First-principles data

Formula  Symmetry  Method  Shear modulus [GPa]  Young's modulus [GPa]  Poisson ratio  Density [g/cm³]  Hydrostatic bulk modulus [GPa]  Universal anisotropy index  expt.
Zn<sub>2</sub>Ag<sub>10</sub>Ba  Fmmm  DFT-r2SCAN  19.5  54.0  0.38  8.98  76.1  1.8  -
Sc<sub>5</sub>GeS<sub>4</sub>  I4/m  DFT-r2SCAN  63.2  156  0.24  3.85  98.4  0.68  -
AgCoY<sub>2</sub>C  P4/mmm  DFT-r2SCAN  56.5  144  0.27  6.46  104  1.1  -
Ag<sub>5</sub>Ca  P6/mmm  DFT-r2SCAN  28.6  76.4  0.33  7.72  75.9  0.10  -
MnZr<sub>6</sub>Ge<sub>2</sub>  P-62m  DFT-r2SCAN  56.1  144  0.28  6.84  108  0.48  -
ordered Ba<sub>0.5</sub>Sr<sub>0.5</sub>Si<sub>2</sub>O<sub>2</sub>N<sub>2</sub>  P1  DFT-r2SCAN  52.6  134  0.28  4.05  92.4  3.4  -
Sn<sub>2</sub>Al<sub>3</sub>RuSc<sub>3</sub>  P-62m  DFT-r2SCAN  58.3  144  0.23  5.22  89.0  0.26  -
La<sub>4</sub>GeAsSe<sub>2</sub>  P2/m  r2SCAN+rVV10  40.6  102  0.25  6.11  69.0  1.2  -
filled skutterudite CeFe4P12  Im-3  DFT-r2SCAN  145  339  0.17  5.22  169  0.01  bulk modulus 162 GPa (filled skutterudite, high-pressure X-ray diffraction)
MgFeRhO4  P4122  r2SCAN+U  57.6  156  0.36  5.36  181  0.30  -
PdBaSe<sub>2</sub>  Cmcm  r2SCAN+rVV10  20.1  52.1  0.30  5.94  42.4  0.48  -
Mg6Cu16Si7  Fm-3m  DFT-r2SCAN  64.9  165  0.28  5.81  123  0.10  density 5.57 g/cm³ (Th6Mn23 type)
Sc<sub>6</sub>As<sub>2</sub>P<sub>3</sub>Te  C2/m  DFT-r2SCAN  64.0  156  0.22  4.35  92.9  0.32  -
Sr4Rh2ZrO9  P321  DFT-r2SCAN  52.3  136  0.30  5.94  110  0.35  -
Be<sub>4</sub>B<sub>6</sub>O<sub>12</sub>Se  I-43m  DFT-r2SCAN  140  342  0.22  3.30  204  0.17  -
Ir<sub>9</sub>La<sub>2</sub>B<sub>6</sub>  P6/mmm  DFT-r2SCAN  133  339  0.27  14.3  245  0.08  -